Computed values

With r²SCAN+rVV10, we obtain for MnCdSe2 in P3m1 an electron effective mass m* of 0.21 mₑ. With r²SCAN+U+rVV10, we obtain for SrPbMnCl6 in P-31c an electron effective mass m* of 1.10 mₑ. Calculations on ZrCu2Se3 in P21/m with r²SCAN+rVV10 yield an electron effective mass m* of 0.67 mₑ. Calculations on C11H12N4 in C2/c with r²SCAN+rVV10 yield an electron effective mass m* of 6.70 mₑ. With r²SCAN+rVV10, we obtain for GaAgI4 in I-4 an electron effective mass m* of 1.20 mₑ. Calculations on Tc2KCs3O8 in C2/m with DFT (r2SCAN) yield an electron effective mass m* of 4.10 mₑ. With r²SCAN+rVV10, we obtain for C10H20N4O4S in P-1 an electron effective mass m* of 17.00 mₑ. Calculations on MgSc2HfO6 in R3 with DFT (r2SCAN) yield an electron effective mass m* of 3.80 mₑ. Calculations on Cu2BiLiF8 in I422 with DFT (r2SCAN) yield an electron effective mass m* of 35.00 mₑ. With r²SCAN+rVV10, we obtain for ScCuCl4 in C2/c an electron effective mass m* of 2.10 mₑ. Calculations on Sr2Ba3Cl10 in R-3m with r²SCAN+rVV10 yield an electron effective mass m* of 1.30 mₑ. Calculations on IrZnSbO6 in P42nm with DFT (r2SCAN) yield an electron effective mass m* of 3.00 mₑ. With r²SCAN+rVV10, we obtain for KCuIrBr6 in C2 an electron effective mass m* of 7.40 mₑ. Calculations on hexagonal BaTiS3 in P63/mmc with HSE06 + SOC yield an electron effective mass m* of 0.22 mₑ. Calculations on V3SrO8 in C2/m with r²SCAN+U yield an electron effective mass m* of 1.90 mₑ. Calculations on V2Mg2BaO8 in R-3 with DFT (r2SCAN) yield an electron effective mass m* of 7.20 mₑ. With r²SCAN+U, we obtain for V3O2F6 in P-1 an electron effective mass m* of 8.00 mₑ. Calculations on La3As5O12 in I-43m with DFT (r2SCAN) yield an electron effective mass m* of 1.50 mₑ. Calculations on PuScRb2Te4 in P2/m with r²SCAN+rVV10 yield an electron effective mass m* of 9.70 mₑ. Calculations on TiBrCl in Pmn21 with r²SCAN+U+rVV10 yield an electron effective mass m* of 8.00 mₑ. Calculations on TmMoO4Br in P-1 with DFT (r2SCAN) yield an electron effective mass m* of 2.00 mₑ. With DFT (r2SCAN), we obtain for AgLi3S2 in Ibam an electron effective mass m* of 0.45 mₑ. Calculations on AcPm2Rb3Se6 in C2/m with r²SCAN+rVV10 yield an electron effective mass m* of 0.55 mₑ. Calculations on AmSr2O4 in Pbam with DFT (r2SCAN) yield an electron effective mass m* of 4.10 mₑ. Calculations on CsLi2Br3 in Pbcn with r²SCAN+rVV10 yield an electron effective mass m* of 0.37 mₑ. With r²SCAN+rVV10, we obtain for InLiP2Se6 in C2 an electron effective mass m* of 0.28 mₑ. Calculations on Er2(C2O4)(HPO3)2·4H2O in P-1 with DFT (r2SCAN) yield an electron effective mass m* of 12.00 mₑ. Calculations on PuNa3Sb2Se6 in C2/m with r²SCAN+rVV10 yield an electron effective mass m* of 38.00 mₑ. Calculations on Ca8P5Br in I-4 with DFT (r2SCAN) yield an electron effective mass m* of 1.60 mₑ. Calculations on Ce2HCl3 in C2/m with r²SCAN+U yield an electron effective mass m* of 8.70 mₑ. With DFT (r2SCAN), we obtain for Nd4Si2O7Se3 in I41/amd an electron effective mass m* of 1.80 mₑ. With r²SCAN+rVV10, we obtain for SnZnBa2S5 in Cmc21 an electron effective mass m* of 0.35 mₑ.